First-principles data

SbInF6 [R-3] by DFT (PBEsol) (remark: doubtful: it relaxed to a cell whose proportions differ from the given one's by over 8%) -> lowest zone-centre optic mode frequency (negative when imaginary) 73.36 cm^-1
Sc5GaN6 [P4/mmm] by DFT (PBEsol) -> E_form -1.74 eV per atom